## tetragonal TaNb8(100) surface (I4/mmm)
DFT-r2SCAN results
surface energy γ: 2.43 J/m^2